{"formula": "Sc3InN4", "sg": "C2/m", "case": "(010) surface, 6.4 Å film", "xc": "DFT (PBEsol)", "surface energy σ [J/m²]": 2.4}